Ga2GeSb (space group I4/mmm) by r2SCAN+rVV10 => ρ 6.49 g/cm³, ΔE vs. competing phases 302 meV atom⁻¹, atomization energy per atom 3.03 eV per atom, DOS(E_F) 0.45 per eV per atom
HfAl3Si (space group P42/nmc) by r2SCAN => ρ 5.69 g/cm³, ΔE vs. competing phases 24 meV atom⁻¹, atomization energy per atom 4.69 eV per atom, DOS(E_F) 0.27 per eV per atom